First-principles data

tetragonal MgSc2ZrN4 (I-42m, #121) by mBEEF => electron effective mass m* 1.62 m0
tetragonal Cs2SnCl2I2 (I4/mmm, #139) by HISS+SOC => electron effective mass m* 0.28 m0
tetragonal In2Ga5N7 (I-4m2, #119) by DFT (r2SCAN) => electron effective mass m* 0.12 m0
monoclinic Cs2HOCl (P21/m, #11) by DFT (PBEsol) => electron effective mass m* 0.39 m0